Calculated properties

Crystal  Space group  Functional  Result
Al1 P1 Se1  P2<sub>1</sub>/m  HSE06  calculated smallest valence-to-conduction band separation at the same k-point 1.66 eV; calculated E<sub>g</sub> (with SOC) 1.59 eV
Ba2 Ge4 Mg1 Pt3  P-4m2  r²SCAN  CIE L* 76; redness (a*) 0.00; CIE 1976 b* coordinate 13; CIELAB chroma C* 13